reaction Ru(dmbd)* + O* → Ru* + CH3C(CH2)C(CH2)(CH3)O* on Ru(0001), dmbd: 2,3-dimethylbutadiene / rev-vdW-DF2 (remark: this method puts whole depositions too far uphill) / ΔE of reaction with adsorbates at infinite separation 1.17 eV
BH* + * → B* + H* on Mo(111), with * a surface site / r²SCAN+rVV10//rev-vdW-DF2 (remark: not checked against measurements) / ΔE of reaction with adsorbates at infinite separation -0.05 eV
SiCl$_{2}$* → SiCl* + Cl* on Rh(111) precovered with 15.9 Si/nm², 1.01 nm² cell / r²SCAN+rVV10//rev-vdW-DF2 (remark: not checked against measurements; the slab's lower magnetic state isn't used) / ΔE of reaction with adsorbates at infinite separation 0.00 eV
hydroxylated monoclinic ZrO$_{2}$ (-111) surface with a bridging OH density of 4.5 nm⁻², reaction Hf(NEtMe)4 → Hf(NEtMe)3* + NEtMe* (with further changes of bonds; Hf(NEtMe)4 = tetrakis(ethylmethylamido)hafnium), 1.33 nm² cell / optB88-vdW//r²SCAN+rVV10 (remark: not checked against measurements; other bonds change too) / adsorbed-product state energy with respect to the isolated reactants (with annealing of the surface) -4.38 eV
a-HfO$_{2}$ (6.7 OH/nm²), reaction O-[C4H12NSi]* + Hf(NEtMe)4 → O-Hf(NEtMe)3* + [C4H12NSi]NEtMe (Hf(NEtMe)4 = tetrakis(ethylmethylamido)hafnium) at a full inhibitor layer of bis(dimethylamino)dimethylsilane (bound by SiMe2(NMe2)2 + H* → SiC4H12N* + C2H7N; 1.7 per nm²), 1.19 nm² cell / optB88-vdW//r²SCAN+rVV10 (remark: not checked against measurements; one patch of a glass that a learned potential made; other bonds change too) / ΔE$_{rxn}$ (separated reactants → adsorbed products) -0.15 eV / ΔE$_{rxn}$ (separated reactants → separated products) -0.68 eV
a-SiO$_{2}$ (4.1 OH/nm²), reaction Mo(CO)6 → Mo(CO)5* + CO at a full inhibitor layer of 1,3-dimethylimidazol-2-ylidene (bound by IMe + H* → C5H9N2*; 0.7 per nm²), 1.45 nm² cell / rev-vdW-DF2//r²SCAN+rVV10 (remark: not checked against measurements; one patch of a glass that a learned potential made; the slab has a lower form) / ΔE$_{rxn}$ (separated reactants → adsorbed products) -0.13 eV / ΔE$_{rxn}$ (separated reactants → separated products) 0.07 eV
silicon (100)-(2×1) with a single hydrogen on each dimer atom, etch step (*Ge)(*Si)(*SiH)SiH + H(g) → (*Ge)(*SiH)SiH2 + *Si• (H• breaking the Si-Si back bond; Ge in place of one of the site's Si neighbours), 1.18 nm² cell / HSE06-D3(BJ)//r²SCAN+rVV10 with a ωB97M-V cluster correction (remark: not checked against measurements) / reaction energy referenced to the separated reactants -0.99 eV
TiN(100) (clean surface), reaction [C4H9S]* + Mo(cht)(CO)3 → [C4H9S]Mo(cht)(CO)2* + CO (Mo(cht)(CO)3 = tricarbonyl(cycloheptatriene)molybdenum) at a full inhibitor layer of butanethiol (bound by BuSH → C4H9S* + ½ H2; 5.6 per nm²), less one molecule per cell,, 1.78 nm² cell / rev-vdW-DF2//r²SCAN+rVV10 (remark: not checked against measurements; a spectator ligand has slipped on or left its metal; the reference layer relaxed to a lower form) / ΔE$_{rxn}$ (separated reactants → separated products) 2.58 eV
clean Cu(111) surface, reaction [C6H6N]* + HfCp2Cl2 → Cl* + [C6H6N]Hf(C5H5)2Cl (HfCp2Cl2 = dichlorobis(cyclopentadienyl)hafnium) at a full inhibitor layer of aniline (bound by aniline → C6H6N* + ½ H2; 5.4 per nm²), less one molecule per cell,, 1.48 nm² cell / rev-vdW-DF2//r²SCAN+rVV10 (remark: not checked against measurements; a surface atom is drawn up, over an unknown barrier) / ΔE$_{rxn}$ (separated reactants → adsorbed products) 0.90 eV / ΔE$_{rxn}$ (separated reactants → separated products) 2.09 eV
formation of SiH$_{2}$* and iPr-amd* from SiH$_{2}$N(C(CH$_{3}$)(NCH(CH$_{3}$)$_{2}$))(CH(CH$_{3}$)$_{2}$)* on the CoSi(100) surface terminated by Co and Si atoms, iPr-amd: N,N'-diisopropylacetamidinate / rev-vdW-DF2 (remark: not checked against measurements) / ΔE of reaction with adsorbates at infinite separation -0.29 eV
a-Al$_{2}$O$_{3}$ (7.2 OH/nm²), reaction [C4H9O3P]H* + MoF6 → [C4H9O3P]MoF5* + HF at a full inhibitor layer of butylphosphonic acid (bound by BuPO3H2 + OH* → PC4H10O3* + H2O; 5.4 per nm²), less one molecule per cell,, 1.11 nm² cell / r²SCAN+rVV10 (remark: not checked against measurements; one patch of a glass that a learned potential made; the reference layer relaxed to a lower form; the slab has a lower form) / ΔE$_{rxn}$ (separated reactants → separated products) -0.55 eV
CH$_{2}$NH$_{2}$* -> CHNH$_{2}$* + H* on RhSi(011) with the MnP structure, Si-terminated, in the b < a < c setting / RPBE//rev-vdW-DF2 (remark: not checked against measurements) / ΔE of reaction with adsorbates at infinite separation 0.35 eV
clean W(110) surface, reaction [C6H5N]H* + Mo(NtBu)2(NMe2)2 → [C6H5N]Mo(NtBu)2(NMe2)* + HNMe2 (Mo(NtBu)2(NMe2)2 = bis(tert-butylimido)bis(dimethylamido)molybdenum) at a full inhibitor layer of aniline (bound by aniline → C6H6N* + ½ H2; 2.0 per nm²), 1.48 nm² cell / r²SCAN+rVV10 (remark: not checked against measurements) / ΔE$_{rxn}$ (separated reactants → adsorbed products) -1.22 eV / ΔE$_{rxn}$ (separated reactants → separated products) -1.23 eV
a-Si$_{3}$N$_{4}$ substrate with 4.3 NH$_{2}$ and 4.3 NH per nm² after the Mo(cht)(CO)$_{3}$ precursor has reacted to give surface-bound Mo(cht)(CO)$_{2}$ and free CO, reaction Mo(cht)(CO)2* + H2 → MoH(CO)2(cht·H)*, 1.16 nm² cell / HSE06-D3(BJ)//r²SCAN+rVV10 (remark: not checked against measurements; its edge-sharing tetrahedra may be unusually reactive; one patch of a glass that a learned potential made; the slab has a lower form) / ΔE$_{rxn}$ (separated reactants → adsorbed products) 0.19 eV
the reaction SiHCH3* → SiCH3* + H* on Si-terminated tetragonal MoSi2(112) / r²SCAN+rVV10//rev-vdW-DF2 (remark: not checked against measurements; the surface itself rearranges) / ΔE of reaction with adsorbates at infinite separation -0.34 eV
the reaction IrF* → Ir* + F* on Si-terminated IrSi(011) (axes b < a < c) / r²SCAN+rVV10//rev-vdW-DF2 (remark: this method puts whole depositions too far uphill) / ΔE of reaction with adsorbates at infinite separation -1.17 eV
organosilicate glass (SiCOH) with CH3/Si = 1 (Si$_{22}$C$_{22}$O$_{33}$H$_{66}$ model), reaction Si-CH3 + H2 → Si-H + CH4 of one molecule with one Si-CH3 bond, at one 1.86 Å bond picked for a low transition state, with the attacked Si bonded to 2 O and 2 C, and the leaving C to 3 H and 1 Si at angles of 110°, 111° and 112° to the bond / rev-vdW-DF2 on r²SCAN+rVV10 geometries (remark: the same calculation in r2SCAN+rVV10 missed its lab check on reaction energies; the glass is a bond-switching model) / energy change on reaction (starting from the free gas and the empty glass, by-product lost to the gas phase, negative if energetically favoured) -0.03 eV
amorphous Si$_{2}$N$_{2}$O terminated with 1.7 NH$_{2}$, 3.4 OH and 3.4 NH groups per nm², etch step (*NH)2(*O)Si(OH) + H2O(g) → (*NH)(*O)Si(OH)2 + *NH2 (H2O breaking the Si-N back bond), at the Si that starts bonded to O at 1.62, O at 1.66, N at 1.70 and N at 1.73 Å, whose 1.73 Å bond breaks, 1.18 nm² cell / HSE06-D3(BJ)//r²SCAN+rVV10 (remark: not checked against measurements; its edge-sharing tetrahedra may be unusually reactive; one patch of a glass that a learned potential made; one site of one small amorphous model; the surface is metastable, as it has a lower form) / ΔE$_{rxn}$ from isolated reactants to product -0.80 eV
Mo(NH$_{3}$)Cl$_{5}$* dissociation to Mo(NH$_{3}$)Cl$_{4}$* and Cl* on the Mo/N termination of β-Mo$_{2}$N(001) / optB88-vdW//rev-vdW-DF2 (remark: this method puts whole depositions too far uphill) / ΔE of reaction with adsorbates at infinite separation -2.57 eV
reaction CoCp(CO)* → Co(Cp)* + CO* on Co(0001) / RPBE//rev-vdW-DF2 (remark: this method puts whole depositions too far uphill) / ΔE of reaction with adsorbates at infinite separation 0.03 eV
the reaction NO* → N* + O* on Ni-terminated δ-Ni2Si(100) (axes b < a < c) / rev-vdW-DF2 (remark: not checked against measurements) / ΔE of reaction with adsorbates at infinite separation -1.40 eV
elementary step SiH$_{4}$* → SiH$_{3}$* + H* at the Ni/Si-terminated (111) surface of NiSi / optB88-vdW//rev-vdW-DF2 (remark: not checked against measurements) / ΔE of reaction with adsorbates at infinite separation -1.19 eV
the reaction H2* → 2 H* on Ir(111) precovered with 23.3 B per nm², 1.03 nm² cell / rev-vdW-DF2 (remark: not checked against measurements; the search may have missed a lower arrangement of the layer) / ΔE of reaction with adsorbates at infinite separation -1.42 eV
HfSiO$_{4}$ in the amorphous state, reaction Hf-O + NH3 → Hf-NH2 + H-O of one molecule with one Hf-O bond, at one 2.07 Å bond picked as typical, with the attacked Hf bonded to 6 O, and the leaving O to 1 Si and 2 Hf at angles of 100° and 141° to the bond / r²SCAN on r²SCAN+rVV10 geometries (remark: the same calculation in r2SCAN+rVV10 missed its lab check on reaction energies; a learned potential made the glass; other bonds change too; the search is unsure in glasses with a metal; the attacked bond doesn't fully break) / product-state energy with the free molecule plus empty glass as the zero of energy (negative = more stable) 0.86 eV